Q: What does r2SCAN + a Boltzmann size-effect model give for orthorhombic NiSi in Pnma ((100) single crystal, in-plane transport perpendicular to [010], fully diffuse surface scattering (p = 0)) (remark: not checked against measurements; its bulk resistivity comes from a calculation that missed its lab check)?
A: The film resistivity ρ at t = 5 nm, T = 295 K is 16.6 uOhm cm, the film resistivity ρ at t = 10 nm, T = 295 K is 13.5 uOhm cm and the film resistivity ρ at t = 20 nm, T = 295 K is 11.7 uOhm cm.